{"compound": "CuKH₃", "space_group": "I4/mmm", "method": "GW (G0W0@r²SCAN)", "calculated minimum direct energy gap [eV]": 1.139}
{"compound": "Ti₂ZrSrO₇", "space_group": "C2", "method": "PBEsol", "conduction-band effective mass [m₀]": 1.99}
{"compound": "NaCu2LaP2", "space_group": "P-3m1", "method": "r2SCAN", "density [g/cm^3]": 5.115, "average nearest-neighbor distance [Å]": 2.575, "a [Å]": 4.057, "lattice constant c [Å]": 7.993, "mean bond length between the Cu site and its 7 nearest neighbours [Å]": 2.748}
{"compound": "beta-SnSe", "space_group": "Cmcm", "system": "+3% biaxial strain in the (001) plane, other dimensions held", "method": "r2SCAN", "conduction-band effective mass [m₀]": 0.22}
{"compound": "C₂₀H₁₀N₂", "space_group": "P1̄", "system": "at 2 GPa", "method": "rVV10", "remark": "without LO-TO splitting", "highest Γ-point phonon frequency [cm-1]": 3163}
{"compound": "Cd₂HgTe₃", "space_group": "Cm", "system": "on the lattice of HgZn2Te3", "method": "MN15", "calculated minimum direct energy gap [eV]": 2.176}
{"compound": "PtZnPb2O6", "space_group": "R3", "method": "PET-OMat-S (machine-learned potential)", "bulk elastic modulus [GPa]": 58}
{"compound": "Rh₃PtCo₄", "space_group": "R3m", "system": "on the lattice of Co4PtMn3", "method": "r2SCAN", "net magnetic moment μ [Bohr magnetons per atom]": 1.33}
{"compound": "Ag₅FCl₄", "space_group": "I4/mmm", "method": "PBE0", "calculated minimum direct energy gap [eV]": 3.380}
{"compound": "PdCoPt2", "space_group": "P4/mmm", "method": "r2SCAN", "average DOS within approximately ±0.2 eV of the Fermi level [states/eV per atom]": 1.075, "mean carrier speed at the Fermi energy [10⁵ m/s]": 3.465, "spin polarisation of the electronic states near the Fermi level [%]": -45.99, "largest atomic spin magnetic moment [Bohr magnetons]": 2.252}
{"compound": "RhCoF₆", "space_group": "R3̄", "method": "LDA+U", "net magnetic moment μ [Bohr magnetons per atom]": 0.49}
{"compound": "SnCdPb₂Te₄", "space_group": "Fmmm", "method": "r2SCAN", "calculated VBM–CBM gap [eV]": 0.00}